Q: What does vdW-DF-cx give for In2AlAs3 [P-3m1]?
A: The softest optical mode frequency at q = 0 (negative if unstable) is 53.32 cm-1.

Task: estimate the r²SCAN result for LiInSe2 [P-4m2].
Answer: softest optical mode frequency at q = 0 (negative if unstable) 62.46 cm-1

Q: What does PBE give for tetragonal Al2Rh [P4/mmm]?
A: The softest optical mode frequency at q = 0 (negative if unstable) is 179.3 cm-1.

Task: estimate the CHGNet 0.3.0+D3(BJ) (machine-learned potential) result for trigonal YAl2N3 [P3m1].
Answer: softest optical mode frequency at q = 0 (negative if unstable) 69.92 cm-1

Q: What does PBE give for GaAlN2 [P3m1]?
A: The softest optical mode frequency at q = 0 (negative if unstable) is 182.7 cm-1.

Task: estimate the EAM (force field) result for trigonal Cu3Co2Ni [P-3m1].
Answer: softest optical mode frequency at q = 0 (negative if unstable) 96.47 cm-1

Task: estimate the MACE-MPA-0+D3(BJ) (machine-learned potential) result for monoclinic ordered HfS0.25Se1.75 [Cm].
Answer: softest optical mode frequency at q = 0 (negative if unstable) 23.82 cm-1

Task: estimate the PBEsol result for monoclinic ordered Sn0.5Ge0.5O2 [P2/c] (-3.6% biaxial strain in the (100) plane).
Answer: softest optical mode frequency at q = 0 (negative if unstable) 144.0 cm-1, average ε_∞ 4.598 and direction-averaged n(0) 2.144

Q: What does PET-MAD-S 1.6 (machine-learned potential) give for a sheet of TaSnS4 (on the lattice of TaSnSe4)?
A: The softest optical mode frequency at q = 0 (negative if unstable) is -67.44 cm-1.

Task: estimate the PBEsol result for BaPd2As2 [P4/mmm].
Answer: softest optical mode frequency at q = 0 (negative if unstable) 80.90 cm-1

Q: What does PBE give for orthorhombic ordered W0.5Mo0.5O3 [Cmm2]?
A: The softest optical mode frequency at q = 0 (negative if unstable) is 25.75 cm-1.

Task: estimate the MACE-MPA-0 (machine-learned potential) result for rhombohedral In2S3 [R-3c].
Answer: softest optical mode frequency at q = 0 (negative if unstable) 57.43 cm-1